{"compound": "bare Co(0001) surface", "system": "surface Co atom (bonded to 9 Co, and to C of the adsorbate; level with the adsorbate-free surface's top heavy atom) beside reacted PhSH (split into C6H5S (on Co) and H (on Co)), surface concentration Γ = 1.19 nm⁻²", "method": "PBEsol ΔSCF on r2SCAN+rVV10 geometries", "remark": "its lab check passed, but had no case like this; other products may be lower; about the mean of a spin-split line", "core-level Co 2p3/2 binding-energy shift (relative to the substrate's own line) [eV]": -0.19}